NV⁻ center in 3C-SiC under (−1, −1, −1)% strain by PBE => zero-phonon line 1.140 eV, radiative lifetime 66.4 ns, Stark dipole along z 1.01 D